- Ba9In3O2 [P-3m1]: r2SCAN mass density 5.13 g/cm³, energy above the lowest-energy combination of other phases 33 meV/atom, E_coh per atom 3.30 eV per atom, N(E_F) 0.95 per eV per atom
- Ge2Te3 [P-31m]: HSE06+D3 mass density 6.43 g/cm³, energy above the lowest-energy combination of other phases 29 meV/atom
- Cu2SeCl [I-42d, #122]: HSE06 mass density 4.78 g/cm³, energy above the lowest-energy combination of other phases 87 meV/atom
- Cs2CdSnTe4 [I-4]: r2SCAN mass density 4.71 g/cm³, energy above the lowest-energy combination of other phases 28 meV/atom, E_coh per atom 2.64 eV per atom
- Ga4Ag4Ca3 [Immm, #71], NSP calculation: r2SCAN mass density 5.91 g/cm³, E_coh per atom 2.99 eV per atom, N(E_F) 0.625 per eV per atom
- CdSe2O5 [C2/c, #15]: r2SCAN mass density 4.79 g/cm³, energy above the lowest-energy combination of other phases -11 meV/atom, E_coh per atom 3.52 eV per atom
- Bi4SnPo7 [P-3m1, #164]: optB86b-vdW mass density 9.22 g/cm³, energy above the lowest-energy combination of other phases 3 meV/atom
- DyTb6Te8 [Fm-3m, #225]: r2SCAN+rVV10 mass density 7.73 g/cm³, energy above the lowest-energy combination of other phases 10 meV/atom, N(E_F) 0.38 per eV per atom
- Rh2HfSc [I4/mmm, #139]: r2SCAN mass density 10.54 g/cm³, energy above the lowest-energy combination of other phases 22 meV/atom, E_coh per atom 6.31 eV per atom, N(E_F) 0.69 per eV per atom
- YAlO3 (yttrium orthoaluminate) [Pnma, #62]: r2SCAN mass density 5.35 g/cm³, energy above the lowest-energy combination of other phases -2 meV/atom, E_coh per atom 6.89 eV per atom [observed: density 5.35 g/cm³ (perovskite, from unit-cell volume)]
- Li2SrGeO4 (lithium strontium germanate) [I-42m, #121]: r2SCAN mass density 4.22 g/cm³, energy above the lowest-energy combination of other phases 6 meV/atom, E_coh per atom 4.96 eV per atom
- NiBiSe [P213, #198]: r2SCAN+rVV10 mass density 9.72 g/cm³, energy above the lowest-energy combination of other phases -1 meV/atom, E_coh per atom 3.66 eV per atom, N(E_F) 0.49 per eV per atom
- ziesite (copper pyrovanadate): r2SCAN+U mass density 3.85 g/cm³, energy above the lowest-energy combination of other phases -6 meV/atom [observed: density 3.869 g/cm³ (β (ziesite), calculated from X-ray cell)]
- Sc2MgO4 [Fd-3m, #227]: r2SCAN mass density 3.55 g/cm³, energy above the lowest-energy combination of other phases 47 meV/atom, E_coh per atom 6.57 eV per atom
- SrZrB2O6 [R-3, #148]: r2SCAN+rVV10 mass density 4.06 g/cm³, energy above the lowest-energy combination of other phases 6 meV/atom, E_coh per atom 6.94 eV per atom
- Si2Te [Cmcm]: r2SCAN+D4 mass density 3.91 g/cm³, energy above the lowest-energy combination of other phases 56 meV/atom, N(E_F) 0.07 per eV per atom